DFT results

perovskite SrTiO3 with 1 Si for Ti in 8 formula units, stress-free, space group R-3, pseudocubic axes a ≤ b ≤ c; PBEsol on r2SCAN+rVV10 geometries (remark: not checked against measurements); mean Born effective charge Z*aa of Si 5.23 e; mean Si BEC along b 5.23 e; avg. Si Born effective charge (BEC, cc component) 5.23 e; mean Born effective charge Z*aa of O -3.15 e; mean O BEC along b -3.15 e; avg. O Born effective charge (BEC, cc component) -3.15 e